First-principles data

Rb2(OH)Br (P21/m), holes / HSE06 + SOC (remark: The holes are so heavy that they may hop rather than move in bands, which the calculation assumes) / thermoelectric power (TEP) at 300 K with doping of 1e+18 per cubic centimetre: 709 μV K⁻¹ / thermoelectric power (TEP) at 300 K with doping of 1e+19 per cubic centimetre: 512 μV K⁻¹ / thermoelectric power (TEP) at 300 K with doping of 1e+20 per cubic centimetre: 323 μV K⁻¹ / thermoelectric power (TEP) at 300 K with doping of 1e+21 per cubic centimetre: 173 μV K⁻¹
CuBiS (P1, #1), conduction electrons / r²SCAN + SOC (remark: The undoped crystal's own electrons and holes change the coefficient by 10 μV/K or more up to 10²⁰ per cm³ at 300 K, up to 10²¹ at 600 K and up to 10²¹ at 900 K, and the second set's often at heavier doping and lower temperature too. Those values, of which some even have their sign reversed, hang on the overlap, and on giving electrons and holes the same relaxation time. r2SCAN can close a real gap. HSE06 gives these bands no gap) / thermoelectric power (TEP) at 300 K with doping of 1e+18 per cubic centimetre: 4 μV K⁻¹ / thermoelectric power (TEP) at 300 K with doping of 1e+19 per cubic centimetre: 4 μV K⁻¹ / thermoelectric power (TEP) at 300 K with doping of 1e+20 per cubic centimetre: 1 μV K⁻¹ / thermoelectric power (TEP) at 300 K with doping of 1e+21 per cubic centimetre: -21 μV K⁻¹
Hf2Pt2AlSb (I-42d), holes / r²SCAN + SOC (remark: The undoped crystal's own electrons and holes change the coefficient by 10 μV/K or more up to 10¹⁸ per cm³ at 900 K, and the second set's often at heavier doping and lower temperature too. Those values hang on the gap, and on giving electrons and holes the same relaxation time. HSE06 gives these bands a gap of 1.24 eV) / thermoelectric power (TEP) at 300 K with doping of 1e+18 per cubic centimetre: 583 μV K⁻¹ / thermoelectric power (TEP) at 300 K with doping of 1e+19 per cubic centimetre: 385 μV K⁻¹ / thermoelectric power (TEP) at 300 K with doping of 1e+20 per cubic centimetre: 195 μV K⁻¹ / thermoelectric power (TEP) at 300 K with doping of 1e+21 per cubic centimetre: 56 μV K⁻¹
RuPSe (P21/c, #14), holes in the valence band / r²SCAN + SOC (remark: The undoped crystal's own electrons and holes change the coefficient by 10 μV/K or more up to 10¹⁹ per cm³ at 600 K and up to 10²⁰ at 900 K, and the second set's often at heavier doping and lower temperature too. Those values hang on the gap, and on giving electrons and holes the same relaxation time. r2SCAN usually makes a gap too narrow. HSE06 gives these bands a gap of 0.81 eV) / thermoelectric power (TEP) at 300 K with doping of 1e+18 per cubic centimetre: 469 μV K⁻¹ / thermoelectric power (TEP) at 300 K with doping of 1e+19 per cubic centimetre: 277 μV K⁻¹ / thermoelectric power (TEP) at 300 K with doping of 1e+20 per cubic centimetre: 111 μV K⁻¹ / thermoelectric power (TEP) at 300 K with doping of 1e+21 per cubic centimetre: 37 μV K⁻¹
V2Zn4O9 (P21, #4), holes in the valence band / HSE06 / thermoelectric power (TEP) at 300 K with doping of 1e+18 per cubic centimetre: 679 μV K⁻¹ / thermoelectric power (TEP) at 300 K with doping of 1e+19 per cubic centimetre: 481 μV K⁻¹ / thermoelectric power (TEP) at 300 K with doping of 1e+20 per cubic centimetre: 284 μV K⁻¹ / thermoelectric power (TEP) at 300 K with doping of 1e+21 per cubic centimetre: 100 μV K⁻¹
ScWN3 (R3c), holes / r²SCAN + SOC / thermoelectric power (TEP) at 300 K with doping of 1e+18 per cubic centimetre: 783 μV K⁻¹ / thermoelectric power (TEP) at 300 K with doping of 1e+19 per cubic centimetre: 585 μV K⁻¹ / thermoelectric power (TEP) at 300 K with doping of 1e+20 per cubic centimetre: 387 μV K⁻¹ / thermoelectric power (TEP) at 300 K with doping of 1e+21 per cubic centimetre: 198 μV K⁻¹
DySBr (Pmmn, #59), conduction electrons / r²SCAN + SOC / thermoelectric power (TEP) at 300 K with doping of 1e+18 per cubic centimetre: -519 μV K⁻¹ / thermoelectric power (TEP) at 300 K with doping of 1e+19 per cubic centimetre: -328 μV K⁻¹ / thermoelectric power (TEP) at 300 K with doping of 1e+20 per cubic centimetre: -185 μV K⁻¹ / thermoelectric power (TEP) at 300 K with doping of 1e+21 per cubic centimetre: -95 μV K⁻¹
molybdenum sulfide selenide (MoSeS) (P-3m1, #164), holes in the valence band / HSE06 + SOC / thermoelectric power (TEP) at 300 K with doping of 1e+18 per cubic centimetre: 481 μV K⁻¹ / thermoelectric power (TEP) at 300 K with doping of 1e+19 per cubic centimetre: 286 μV K⁻¹ / thermoelectric power (TEP) at 300 K with doping of 1e+20 per cubic centimetre: 115 μV K⁻¹ / thermoelectric power (TEP) at 300 K with doping of 1e+21 per cubic centimetre: 18 μV K⁻¹
strontium hafnate (SrHfO3) (Imma, #74), conduction electrons / HSE06 + SOC / thermoelectric power (TEP) at 300 K with doping of 1e+18 per cubic centimetre: -443 μV K⁻¹ / thermoelectric power (TEP) at 300 K with doping of 1e+19 per cubic centimetre: -250 μV K⁻¹ / thermoelectric power (TEP) at 300 K with doping of 1e+20 per cubic centimetre: -93 μV K⁻¹ / thermoelectric power (TEP) at 300 K with doping of 1e+21 per cubic centimetre: -37 μV K⁻¹
Ba3CaSe4 (Cmmm), electrons / HSE06 + SOC / thermoelectric power (TEP) at 300 K with doping of 1e+18 per cubic centimetre: -465 μV K⁻¹ / thermoelectric power (TEP) at 300 K with doping of 1e+19 per cubic centimetre: -276 μV K⁻¹ / thermoelectric power (TEP) at 300 K with doping of 1e+20 per cubic centimetre: -121 μV K⁻¹ / thermoelectric power (TEP) at 300 K with doping of 1e+21 per cubic centimetre: -31 μV K⁻¹
Rb3B12H12Br (R-3m, #166), holes in the valence band / HSE06 + SOC / thermoelectric power (TEP) at 300 K with doping of 1e+18 per cubic centimetre: 712 μV K⁻¹ / thermoelectric power (TEP) at 300 K with doping of 1e+19 per cubic centimetre: 513 μV K⁻¹ / thermoelectric power (TEP) at 300 K with doping of 1e+20 per cubic centimetre: 316 μV K⁻¹ / thermoelectric power (TEP) at 300 K with doping of 1e+21 per cubic centimetre: 123 μV K⁻¹
Sr(OH)2·H2O (Pmc21, #26), holes in the valence band / r²SCAN + SOC / thermoelectric power (TEP) at 300 K with doping of 1e+18 per cubic centimetre: 686 μV K⁻¹ / thermoelectric power (TEP) at 300 K with doping of 1e+19 per cubic centimetre: 488 μV K⁻¹ / thermoelectric power (TEP) at 300 K with doping of 1e+20 per cubic centimetre: 292 μV K⁻¹ / thermoelectric power (TEP) at 300 K with doping of 1e+21 per cubic centimetre: 118 μV K⁻¹
pseudowollastonite-type strontium metasilicate, holes in the valence band / r²SCAN + SOC (remark: The holes are so heavy that they may hop rather than move in bands, which the calculation assumes) / thermoelectric power (TEP) at 300 K with doping of 1e+18 per cubic centimetre: 758 μV K⁻¹ / thermoelectric power (TEP) at 300 K with doping of 1e+19 per cubic centimetre: 560 μV K⁻¹ / thermoelectric power (TEP) at 300 K with doping of 1e+20 per cubic centimetre: 362 μV K⁻¹ / thermoelectric power (TEP) at 300 K with doping of 1e+21 per cubic centimetre: 162 μV K⁻¹
antiperovskite potassium auride oxide, conduction electrons / HSE06 + SOC / thermoelectric power (TEP) at 300 K with doping of 1e+18 per cubic centimetre: -481 μV K⁻¹ / thermoelectric power (TEP) at 300 K with doping of 1e+19 per cubic centimetre: -286 μV K⁻¹ / thermoelectric power (TEP) at 300 K with doping of 1e+20 per cubic centimetre: -116 μV K⁻¹ / thermoelectric power (TEP) at 300 K with doping of 1e+21 per cubic centimetre: -31 μV K⁻¹
Sr4Ti5Si4O22 (C2/m), holes / r²SCAN + SOC (remark: The holes are so heavy that they may hop rather than move in bands, which the calculation assumes) / thermoelectric power (TEP) at 300 K with doping of 1e+18 per cubic centimetre: 686 μV K⁻¹ / thermoelectric power (TEP) at 300 K with doping of 1e+19 per cubic centimetre: 488 μV K⁻¹ / thermoelectric power (TEP) at 300 K with doping of 1e+20 per cubic centimetre: 289 μV K⁻¹ / thermoelectric power (TEP) at 300 K with doping of 1e+21 per cubic centimetre: 84 μV K⁻¹
TlKO (C2/m, #12), conduction electrons / HSE06 + SOC / thermoelectric power (TEP) at 300 K with doping of 1e+18 per cubic centimetre: -440 μV K⁻¹ / thermoelectric power (TEP) at 300 K with doping of 1e+19 per cubic centimetre: -247 μV K⁻¹ / thermoelectric power (TEP) at 300 K with doping of 1e+20 per cubic centimetre: -88 μV K⁻¹ / thermoelectric power (TEP) at 300 K with doping of 1e+21 per cubic centimetre: -19 μV K⁻¹